PBE run on WTeO3Se3 in Cmm2, no. 35, pressure: 3 GPa finished: DOS near E_F (about ±0.2 eV) = 0.648 states/eV per atom
PET-OMat-S (machine-learned potential) run on scandium gallium nitride (Sc2GaN3) in I4/mmm, no. 139 (remark: without LO-TO splitting) finished: highest optical phonon frequency at Γ = 640 cm-1
PBEsol run on molybdenum tungsten oxide (MoWO6) in P4/mmm, no. 123, under biaxial strain of +0.5% in the (001) plane finished: minimum optical phonon frequency ω_min at the Γ point (imaginary modes negative) = -387.4 cm-1
mBJ run on Zn3SeTe2 in I-4m2, no. 119, uniaxially strained by -1.2% along [001] finished: hole effective mass m_h* harmonically averaged over directions = 0.330 m_0
PBEsol run on manganese cobalt boride (MnCoB2) in Pmn2_1, no. 31 finished: average volume per atom = 7.8 A^3/atom
GLLB-SC run on rocksalt ZnO in Fm-3m, no. 225, under biaxial strain of +1.6% in the (001) plane finished: hole effective mass m_h* harmonically averaged over directions = 0.922 m_0; vs expt.: unstrained ZnO (P63mc): hole mass = 0.59 m_e (overall value)
PET-OMat-S (machine-learned potential) run on Ti4Nb4C5 in Cm, +1.2% biaxial strain in the (001) plane finished: average volume per atom = 13.2 A^3/atom
PBEsol run on titanium molybdenum nitride (TiMo2N3) in P-6m2, no. 187 finished: average volume per atom = 9.7 A^3/atom
PBE run on Sr2Au3Sb3O8 in R32, no. 155 finished: ρ_calc = 8.294 g cm⁻³, mean nearest-neighbour (NN) spacing = 2.258 angstrom, a-axis lattice constant = 8.900 angstrom, unit-cell parameter c = 11.03 angstrom, ⟨d⟩ from the Sr site to its 8 NNs = 2.738 angstrom
PBE+U run on inverse spinel NiGa2O4 in Imma, no. 74 finished: a-axis lattice constant = 5.869 angstrom, cell parameter along the b axis = 5.984 angstrom, unit-cell parameter c = 8.353 angstrom
r2SCAN run on L10 FePd, pressure: 7.5 GPa finished: minimum optical phonon frequency ω_min at the Γ point (imaginary modes negative) = 181.1 cm-1
rigid-ion Morse (force field) run on magnesium zinc oxide (MgZnO2) in P3m1, no. 156, under biaxial strain of +0.5% in the (0001) plane finished: strain-induced change in total energy = 0.269 meV/atom, direction-averaged in-plane stress σ_ip (positive for tension) = 0.712 GPa
PET-MAD-S 1.6+D3(BJ) (machine-learned potential) run on 2H-CuInO2 in P6_3/mmc, no. 194, under biaxial strain of -1.6% in the (11-20) plane finished: minimum optical phonon frequency ω_min at the Γ point (imaginary modes negative) = 25.83 cm-1
rSCAN run on Al2PBr, isolated sheet finished: calculated VBM–CBM gap = 0.74 eV
PBEsol run on gold indium tin antimonide (Au2In2SnSb) in Pmm2, no. 25 finished: DOS near E_F (about ±0.4 eV) = 0.386 states/eV per atom
PET-OMat-S (machine-learned potential) run on intermetallic W4CoNi in R-3m, no. 166, pressure: 6 GPa finished: average volume per atom = 15.5 A^3/atom